First-principles data

Formula, System, Method, Remark, ε(0/-2) above EV of bixbyite In₂O₃ [eV], Transition level below conduction band of bixbyite In2O3 (0/-2) [eV], "Trap energy ET − EV for the 0/-2 transition, with respect to the a-Al₂O₃ valence band [eV]", Energy from the 0/-2 transition level up to the amorphous Al₂O₃ CBM [eV]
interstitial O near the interface of amorphous Al2O3 on bixbyite In2O3(001), "5.0 Å into the amorphous Al2O3 from interface 1, bonded to 2 Al + 1 O at charge 0, bonded to 3 Al at charge -2", HSE06, one site in one model; its depth differs with its charge; this method missed its lab check, 2.10, 0.50, 2.07, 3.37